Calculated properties

At the r2SCAN level, VPd5Pt5 (P1) shows a resistivity times mean free path along worst axis of 14.2 ×10⁻¹⁶ Ω m² and a spin polarisation of current of 22 %.